Crystal & System & Functional & Remark & Result \\
\hline
a-HfO$_{2}$/a-SiO$_{2}$ stack & O atom (bonded to 1 Si at 1.62 Å and 1 Hf at 1.96 Å with an angle of 141°; 3.8 Å from the defect's centre; 0.7 Å into the amorphous SiO2 from the interface) at interstitial O (charge -2; 1.1 Å into the amorphous HfO2 from the interface) in a stack & PBEsol ΔSCF on HSE06 geometries & atoms' shifts narrowly missed their lab check; one small model of the interface; includes this model's interface dipole & O 1s core-electron binding energy shift (ΔCEBE), zeroed at the interior average of the amorphous HfO$_{2}$ film without the defect 0.17 eV; initial-state contribution to the O 1s core-level shift relative to the mean line position inside defect-free amorphous HfO$_{2}$ -0.55 eV; O 1s binding energy shift arising from final-state effects, relative to the average line inside the amorphous HfO$_{2}$ in the absence of the defect 0.72 eV \\
nitrided SiO$_{2}$/4H-SiC (polar faces) & O atom (bonded to 2 Si at 1.59 to 1.60 Å with an angle of 139°; 4.8 Å from the defect's centre; 3.5 Å into the amorphous SiO2 from the interface at the C face (000-1) of 4H-SiC) at an O vacancy (charge 0; 4.3 Å into the amorphous SiO2 from the interface at the C face (000-1) of 4H-SiC) in a stack & PBEsol ΔSCF on HSE06 geometries & atoms' shifts narrowly missed their lab check; one small model of the interface & O 1s chemical shift relative to the same atom in the absence of the defect 0.00 eV; O 1s binding-energy shift excluding final-state screening, vs. the same atom with no defect 0.01 eV; O 1s ΔBE, final-state part (with defect minus without, same atom) -0.01 eV \\
amorphous In$_{2}$O$_{3}$ (a-In$_{2}$O$_{3}$) & O atom (neighbours In at 2.08 Å (which has 5 O), In at 2.16 Å (5 O), In at 2.23 Å (5 O), In at 2.24 Å (4 O); 2.61 Å from the defect) at an O vacancy (charge 0; the missing O was bonded to 4 In; nearest metals In at 1.7 Å, In at 2.0 Å, In at 2.3 Å, In at 2.7 Å and In at 3.4 Å) & HSE06 ΔSCF on r2SCAN geometries & not checked against measurements; a learned potential made the glass & O 1s BE shift vs. mean O BE of the defect-free film 0.55 eV \\
SiO$_{2}$ on unstrained Si$_{0.75}$Ge$_{0.25}$(001) & O atom (bonded to 2 Si at 1.62 to 1.68 Å with an angle of 116°; 3.0 Å from the defect's centre; 0.4 Å into the amorphous SiO2 from the interface) at a Ge dangling bond (backed by two Si and one Ge) (charge 0; spin moment 1 μB; 1.4 Å into the Si0.75Ge0.25 from the interface) in a stack & r2SCAN ΔSCF on HSE06 geometries & atoms' shifts narrowly missed their lab check; one small model of the interface; the alloy is an ordered stand-in; the mean of any spin-split line & O 1s core-electron binding energy shift (ΔCEBE), zeroed at the interior average of the amorphous SiO$_{2}$ film without the defect -1.41 eV \\